Simulation summary

Compound	Space group	Method	Result
Pt2NiAl	Cmmm, no. 65	r2SCAN	unscreened plasma energy of free electrons 5.24 eV; least unscreened plasma energy over polarisations 4.59 eV; lowest plasmon 16.54 eV; plasmonic quality −ε1/ε2 at 633 nm 0.14; sunlight absorbed by an opaque piece 39 %; daylight through a 10 nm film 21 %
YRh2Ge2	I4/mmm, no. 139	r2SCAN	unscreened plasma energy of free electrons 4.13 eV; least unscreened plasma energy over polarisations 3.44 eV; lowest plasmon 15.14 eV; plasmonic quality −ε1/ε2 at 633 nm 0.04; sunlight absorbed by an opaque piece 44 %; daylight through a 10 nm film 31 %
TaPd8Al2	Immm, no. 71	r2SCAN	unscreened plasma energy of free electrons 3.95 eV; least unscreened plasma energy over polarisations 3.12 eV; sunlight absorbed by an opaque piece 42 %; daylight through a 10 nm film 16 %; width of hyperbolic range 0.00 eV; mean interband ε2 from 800 to 2500 nm 28
Ti2Mn2RuIrSi2	P-4m2	r2SCAN	unscreened plasma energy of free electrons 2.50 eV; least unscreened plasma energy over polarisations 2.44 eV; lowest plasmon 20.75 eV; sunlight absorbed by an opaque piece 50 %; daylight through a 10 nm film 12 %; width of hyperbolic range 0.00 eV
Sc2Cu2Ge3	Cmcm, no. 63	r2SCAN	unscreened plasma energy of free electrons 2.86 eV; least unscreened plasma energy over polarisations 1.70 eV; lowest plasmon 16.37 eV; sunlight absorbed by an opaque piece 47 %; daylight through a 10 nm film 20 %; width of hyperbolic range 0.00 eV
LaScMg2Ag4	R-3m, no. 166	r2SCAN	unscreened plasma energy of free electrons 4.22 eV; least unscreened plasma energy over polarisations 3.66 eV; lowest plasmon 10.44 eV; plasmonic quality −ε1/ε2 at 633 nm 0.39; sunlight absorbed by an opaque piece 37 %; daylight through a 10 nm film 34 %
ScMgAgAl	F-43m, no. 216	r2SCAN	unscreened plasma energy of free electrons 5.23 eV; lowest plasmon 12.52 eV; plasmonic quality −ε1/ε2 at 633 nm 0.21; sunlight absorbed by an opaque piece 42 %; daylight through a 10 nm film 36 %; mean interband ε2 from 800 to 2500 nm 24
Sc4C2O	R-3m, no. 166	r2SCAN	unscreened plasma energy of free electrons 2.74 eV; least unscreened plasma energy over polarisations 0.87 eV; lowest plasmon 7.31 eV; sunlight absorbed by an opaque piece 63 %; daylight through a 10 nm film 46 %; width of hyperbolic range 0.30 eV